In on Hf's site next to Sc on Hf's site in monoclinic HfO2 (P21/c) (charge -1, spin 1/2, about C1 symmetry, nucleus: O with 2 Hf at 2.05 to 2.07 Å and 1 Sc at 2.15 Å, 2.4 Å from the atom with the most spin) was studied in HSE06 (remark: a lower, rearranged state exists), where its smallest-magnitude principal value of the ¹⁷O hyperfine tensor equals -5.26 MHz, its principal component of A(¹⁷O) with the second-largest magnitude equals -6.18 MHz, its ¹⁷O HFC principal value A$_{ii}$ (greatest in magnitude) equals -110 MHz and its core spin-polarisation contribution to A$_{iso}$(¹⁷O) equals 29.5 MHz.
The hafnium–vacancy complex (Hf$_\text{Al}$–V$_\text{Al}$) in sapphire (Al$_{2}$O$_{3}$) (charge 0, spin 1, about C1 symmetry, nucleus: O with 4 Al at 1.85 to 2.08 Å, 2.29 Å from the atom with the most spin) was studied in HSE06, where its smallest-magnitude principal value of the ¹⁷O hyperfine tensor equals -4.99 MHz, its principal component of A(¹⁷O) with the second-largest magnitude equals -5.10 MHz, its ¹⁷O HFC principal value A$_{ii}$ (greatest in magnitude) equals -41.2 MHz and its core spin-polarisation contribution to A$_{iso}$(¹⁷O) equals 9.83 MHz.
The lanthanum–nitrogen complex (La$_\text{Zr}$–N$_\text{O}$) in monoclinic ZrO$_{2}$ (charge +3, spin 1/2, on the O site with 3 Zr at a mean 2.09 Å, about C1 symmetry, nucleus: O with 1 N at 1.36 Å and 3 Zr at 2.30 to 2.36 Å, 1.36 Å from the atom with the most spin) was studied in HSE06, where its smallest-magnitude principal value of the ¹⁷O hyperfine tensor equals 7.80 MHz, its principal component of A(¹⁷O) with the second-largest magnitude equals 10.2 MHz, its ¹⁷O HFC principal value A$_{ii}$ (greatest in magnitude) equals -62.2 MHz and its core spin-polarisation contribution to A$_{iso}$(¹⁷O) equals 17.3 MHz.